crystal & space group & case & method & remark & result \\
\hline
RbPbSbCl$_6$ & No. 149 & external pressure of 1.5 GPa & r²SCAN & - & a 7.234 Å; unit-cell parameter c 6.397 Å; ρ 3.592 g cm⁻³; average distance from each atom to its closest neighbor 2.737 Å; shortest bond length from Sb to its first coordination sphere 2.656 Å; first-shell Sb bond distance (max.) 2.656 Å \\
TaRuAgNi & No. 47 & - & GGA-PBEsol & - & bulk modulus K 233 GPa \\
CaInLaGa & F-43m & - & GGA-PBEsol & - & formation energy -0.50 eV/atom \\
LaYSe$_4$ & No. 12 & - & GGA-PBEsol & doubtful: the cell and its end members may not have kept one structure & enthalpy of mixing ΔH$_{mix}$ from the C2/m end members LaSe$_2$ and YSe$_2$ 21.77 meV per atom \\